{"formula": "Tm5Pd2In4", "sg": "Pbam, no. 55", "xc": "r²SCAN", "N(E_F) [per eV per atom]": 0.53}